[r2SCAN+rVV10 on rev-vdW-DF2 geometries] bare Al(111), ordered monolayer of the carboxylic acid C7HF5O2 (R-COOH → RCOO* + ½ H2, R = pentafluorophenyl), 3.63 molecules per nm², 2 per cell (remark: not checked against measurements; a thicker slab binds a little more weakly): reaction energy per molecule (from the uncoated surface and the gas, negative if favourable) = -2.35 eV
[TASK on r2SCAN geometries] Sc-substituted R3m InGaZnO4 (Zn-site fraction 6.25%, dopant density 7.7×10²⁰ cm⁻³), host crystal with unmixed Ga and Zn layers at its undoped r2SCAN lattice constants, regularly spaced neutral dopants, without spin-orbit effects (remark: the same calculation in HSE06 missed its lab check): rise of the absorption edge (undoped host with as many electrons in rigid bands) = 0.922 eV, optical effective mass (undoped host with as many electrons in rigid bands) = 0.402 m_e, unscreened plasma energy (undoped host with as many electrons in rigid bands) = 1.62 eV
[rev-vdW-DF2] reaction CoCp(CO)2* → CoCp(CO)* + CO* on Co/Si-terminated CoSi(100) precovered with 20.5 Co per nm², periodic surface cell of 1.56 square nanometres (remark: this method missed its lab check on clean surfaces' barriers; a pose with a barely broken bond is lower; an adsorbate's ring lies on the surface, and has nearly left its metal; an adsorbed state may be short-lived; it may split as it lands; no saddle was found on the path): energy of the proposed path's top above the adsorbed reactant = 0.00 eV
[HSE06 on r2SCAN geometries] non-crystalline In–Ga–Zn oxide with [In]:[Ga]:[Zn] = 10:1:1, In atom (bonded to 6 O and 1 H; to 6 O without the defect; 1.92 Å from the defect) at interstitial H (charge -1; as H on metal; nearest metals Zn at 1.8 Å, In at 1.9 Å, In at 2.9 Å, In at 3.3 Å and In at 3.4 Å) (remark: such values missed their lab check, which had only other elements; a learned potential made the glass; the structure isn't a minimum in HSE06; usually not the lowest form at this charge): quadrupole coupling C_Q of ¹¹⁵In = 187 MHz
[r2SCAN on HSE06 geometries] alpha-quartz GeO2 in P3121, Y on Ge's site next to a vacancy of O, charge 0, spin 1/2, about C1 symmetry, nucleus: Ge with 3 O at 1.77 to 1.82 Å, with the most spin (remark: this charge is never the stable one; the isotropic part lacks core polarization): isotropic ⁷³Ge hyperfine coupling a = -683 MHz, axial ⁷³Ge hyperfine coupling b (A∥ = a + 2b) = -20.0 MHz
[ωB97M-V/C-PCM//B3LYP-D4] Ge–H bond scission in GeF3-H by F⁻(aq), associative pathway, 3 additional explicit waters, etchant concentration 1 mol/L (remark: this method missed its lab check; ωB97M-V's barriers for Ge and SiGe are far above those from measured etch rates): log10 of the Eyring rate per bond in s⁻¹ (25 °C, 1 mol/L of etchant) = -4.5
[DFT-r2SCAN] Nb in Im-3m, shear plane (110), shear direction [1-10], remaining stresses zero (remark: this method missed its lab check; in r2SCAN an instability sets in before the peak): ideal shear strength (first peak of the true stress) = 9.15 GPa, ratio of the ideal strength to the shear modulus = 0.152
[PBE0-D3(BJ)//ωB97X-D3(BJ)] gas-phase dissociative ionization e⁻ + ZrF(NMe2) → ZrF + NMe2⁺ (rearranged) + 2 e⁻ (remark: not checked against measurements; a ground state's spin is unsure): thermochemical threshold energy at 0 K = 9.88 eV
[harmonic transition-state theory on optB88-vdW//rev-vdW-DF2] the reaction HI* → H* + I* on Ru(0001) precovered with 1.9 chd per nm², 1.59 nm² cell, chd: 1,3-cyclohexadiene (remark: the same calculation in rev-vdW-DF2 missed its lab check on clean surfaces' barriers; any barrier to entering the layer is left out; the saddle is mainly another motion than the bond's breaking): log10 of the reaction probability per collision from the gas (300 °C, if the layer doesn't block it) = 0.0
[DFT-HSE06] ordered Hf0.5Zr0.5O2 in Pc, (N_{O} + N_{O}) complex, polar orthorhombic phase, Hf and Zr in alternate (001) planes, charge +3, spin 1/2, on the O site with 2 Hf and 1 Zr at a mean 2.11 Å and the O site with 2 Hf and 2 Zr at a mean 2.19 Å, about C1 symmetry, nucleus: Hf with 6 O at 1.96 to 2.35 Å and 2 N at 2.21 to 2.70 Å, 2.7 Å from the atom with the most spin (remark: the isotropic part lacks core polarization): principal ¹⁷⁷Hf hyperfine value (smallest in size) = 60.2 MHz, principal ¹⁷⁷Hf hyperfine value (middle in size) = 60.9 MHz, principal ¹⁷⁷Hf hyperfine value (largest in size) = 80.6 MHz
[r2SCAN molecular dynamics] clean Cu(110) + 11.2 N/nm², recoil ejection of N from the surface, outermost surface N, 4-fold coordinated to Cu, one run after a 6.331 eV kick straight out along the normal, lateral cell area 0.72 nm², 0 K: gain in potential energy (at 5.9 fs) = 0.93 eV, gain in potential energy (at 12.77 fs) = 2.95 eV, gain in potential energy (at 20.36 fs) = 4.37 eV, gain in potential energy (at 33.13 fs) = 4.90 eV, gain in potential energy (at 48.68 fs) = 5.26 eV, gain in potential energy (at 65.52 fs) = 5.56 eV
[transition-state theory with Eckart tunneling on ωB97M-V//ωB97X-D3(BJ)] gas-phase reaction SiBr(OH)3 + H2O → Si(OH)4 + HBr (remark: this method missed its lab check on rates): log10 of the reaction probability per collision (100 °C, high-pressure limit) = -11.8, log10 of the reaction probability per collision (200 °C, high-pressure limit) = -10.4, log10 of the reaction probability per collision (300 °C, high-pressure limit) = -9.5, log10 of the reaction probability per collision (400 °C, high-pressure limit) = -8.8
[a mean-field microkinetic model on RPBE//rev-vdW-DF2 (worse than guessing on published processes)] thermal ALD of Mo2N on Mo/N-terminated β-Mo2N(001) from MoCl4, then H2, then NH3, doses: 10 Pa for 2 s then 100 Pa for 10 s then 100 Pa for 10 s, with 5 s purges (remark: this model missed its lab check; the model lacks some of a nitride's states, so a lack of growth may be false; saturation is unsure, as dense layers rebuild the surface; no growth of Mo2N; that may be false, as this functional puts deposition too far uphill): net Mo growth per cycle (100 °C) = 0.00 atoms/nm², net N growth per cycle (100 °C) = 0.00 atoms/nm², net Mo growth per cycle (200 °C) = 0.00 atoms/nm², net N growth per cycle (200 °C) = 0.00 atoms/nm², net Mo growth per cycle (300 °C) = 0.00 atoms/nm², net N growth per cycle (300 °C) = 0.017 atoms/nm²
[DFT-HSE06] corundum (Al2O3), (Mg_{Al} + C_{Al}) complex, charge +3, spin 3/2, about C1 symmetry, nucleus: O with 4 Al at 1.88 to 2.07 Å, 4.46 Å from the atom with the most spin (remark: the ground state is unsure): principal ¹⁷O hyperfine value (smallest in size) = 2.54 MHz, principal ¹⁷O hyperfine value (middle in size) = 2.64 MHz, principal ¹⁷O hyperfine value (largest in size) = -36.4 MHz, core-polarization part of the isotropic ¹⁷O hyperfine coupling = 10.9 MHz
[DFT-HSE06] gallium antimonide (GaSb), Ca_{Ga} defect (remark: not checked against measurements): highest stable charge = 0.00 e, lowest stable charge = -1 e
[r2SCAN+rVV10 on rescaled rev-vdW-DF2 geometries] inward migration of nitrogen at the Si/Ti-terminated (210) surface of TiSi, axes b < c < a, 1.0 N atoms/nm², from its most stable site up to 2.15 Å deep to that 2.15 to 4.3 Å deep (remark: not checked against measurements): overall barrier (without zero-point energy) = 1.49 eV